First-principles data

We ran PET-MAD-S 1.6 (machine-learned potential) on Tl2GeS (I-42d) (remark: without LO-TO splitting) and found that its highest optical phonon frequency at Γ is 209 cm⁻¹. When ZrHfN2 (Pmmn) is calculated with MN15-L, the D(E) averaged from about 0.2 eV below to about 0.2 eV above EF is 0.292 states/eV per atom. We ran PBEsol on ZrPdP (No. 189) and found that its C33 is 262.5 GPa, its C44 is 98.78 GPa, its Poisson's ratio (Hill) is 0.306, its longitudinal wave speed cL in a polycrystal is 5.942 km/s, its isotropic aggregate VS is 3.141 km/s and its θD from the mean sound velocity is 418.4 K. We ran r²SCAN+rVV10 on HgZn4Te5 (P3m1) and found that its average volume per atom is 29 Å^3/atom. We ran LDA on Hf2IrAl3 (R-3m) and found that its average volume per atom is 16 Å^3/atom. When K2Li2SeTe (P4mm) (+2.4% uniaxial strain along [110], other dimensions held) is calculated with HSE06 (remark: without LO-TO splitting), the highest optical phonon frequency at Γ is 342 cm⁻¹. We ran HSE06 on W3Fe (Fm-3m) (remark: not the ground state; without LO-TO splitting) and found that its highest optical phonon frequency at Γ is 231 cm⁻¹. We ran PBEsol on α-CaF2 (Immm starting geometry) and found that its energy difference ΔE with respect to the fluorite structure is 0.000 meV atom⁻¹, its Poisson's ratio (Hill) is 0.291, its longitudinal wave speed cL in a polycrystal is 6.626 km/s, its isotropic aggregate VS is 3.599 km/s and its θD from the mean sound velocity is 505.0 K. Experiment gives it a Poisson's ratio of 0.29 (fluorite), a longitudinal speed of sound of 6.674 km/s (fluorite, 295.5 K, Hill average of single-crystal constants, pulse ultrasonic), a transverse speed of sound of 3.67 km/s (295.5 K, Hill average of single-crystal constants) and a Debye temperature of 479 K (fluorite, calorimetric).